Calculations on TiMo2SnS8 (space group C2/m) (uniaxial [100] strain of +1.5%) with PBEsol yield a volume of 19.7 Å³ per atom.